First-principles data

compound  symmetry  case  method  remark  result  observed
ordered Ga0.75Al0.25P0.75Sb0.25  Pmm2, No. 25  -  GFN1-xTB (tight binding)  -  K0 67 GPa  -
Hf2ZrSe3Te3  Cm  sheet, 1 layer  PBE+D3(BJ)  -  heat of formation -0.96 eV/atom  -
TiGeO4  Cmmm, No. 65  -  DFT (PBEsol)  doubtful: two programs disagree under PBEsol  low-frequency dielectric constant 74.0  -
GeSi5C5Sn  P3m1, No. 156  -  DFT (r2SCAN)  -  DOS within ~0.4 eV of EF 0.128 states/eV per atom  -
Zr3Se2S4  -  two-dimensional crystal  DFT (PBE)  -  conduction band minimum below the vacuum level 5.23 eV  -
SiC (silicon carbide)  I-4m2, No. 119  v_C[0], +1% biaxial strain in the (001) plane, 32-atom supercell  RPBE  -  total spin moment ms of the cell 1.938 Bohr magnetons; maximum spin magnetic moment on a single atom 0.123 Bohr magnetons  -
ordered PdGe0.5Si0.5(100) slab  Pmma, No. 51  9.8 Å thick  DFT (PBE)  -  γ_surf 0.61 J m⁻²  -
fcc copper(110) slab  -  3.8 Å thick  DFT (PBEsol)  doubtful  DOS within ~0.2 eV of EF 0.324 states/eV per atom  -
Ti3NbN4  R-3m, No. 166  -  PET-OMat-S (machine-learned potential)  -  K0 274 GPa  -
L12 TiNi3  -  -  DFT (r2SCAN)  -  computed bandgap 0.00 eV  -
InGa4AlN6  Cm, No. 8  N_i[0], 36-atom supercell, referenced to the pure elements  PBEsol+D3  doubtful: it includes the strain energy of another functional's geometry  E_form 3.35 eV  -
NiSi  Pmmn  (110) surface, 8.9 Å film  PW91  -  electron work function 4.81 eV  NiSi (Pnma): work function = 4.84 eV
Ga3Al2P4As  Cm  neutral H interstitial, 30-atom cell  DFT (PBEsol)  -  computed maximum bandgap in the neighbourhood of the Fermi energy 0.914 eV; computed HOMO-LUMO gap 0.000 eV  -
Mg3Cd3SeTe5  Cm, No. 8  -  DFT (PBEsol)  -  heat of formation -0.64 eV/atom  -
BaMg2Bi2  P-3m1  Sb substituting for Bi, 1 in 12  DFT (PBEsol)  -  computed maximum bandgap in the neighbourhood of the Fermi energy 0.653 eV; computed HOMO-LUMO gap 0.653 eV  -
MgCoO2(100) slab  Pmn2_1, No. 31  6.6 Å thick  DFT (r2SCAN)  not the ground state  IP 4.10 eV  -